| crystal | symmetry | method | result |
|---|---|---|---|
| GdHI | R-3m | r2SCAN+rVV10 | nearest neighbours (Gd–H) 2.24 Å; nearest neighbours (Gd–I) 3.11 Å |
| C$_{15}$H$_{18}$ClNO$_{4}$S | P2$_{1}$, no. 4 | r2SCAN+rVV10 | nearest neighbours (C–S) 1.81 Å |
| Ag$_{5}$Pt$_{5}$Ca$_{2}$ | Pmmm, no. 47 | r²SCAN | nearest neighbours (Pt–Pt) 2.67 Å; nearest neighbours (Pt–Ag) 2.74 Å; nearest neighbours (Ca–Ag) 3.09 Å |
| BiInTi$_{4}$N$_{2}$ | P$\bar{6}$m2, no. 187 | r²SCAN | nearest neighbours (Ti–N) 2.11 Å; nearest neighbours (Ti–Bi) 2.97 Å; nearest neighbours (Ti–In) 3.02 Å |